Computed values

HSE run on 4H-carborundum, Cl_C–v_C, hh configuration (hexagonal C site + hexagonal C site), total magnetic moment 0 μB for q = +1 and 1 μB for q = 0 (remark: from an extrapolated curve; such barriers missed their lab check, and real ones can be far lower) finished: Eb,n (classical, CC diagram, q = +1 before capture) = 0.03 eV, classical hole capture barrier at charge 0 from the configuration coordinate diagram = 1.62 eV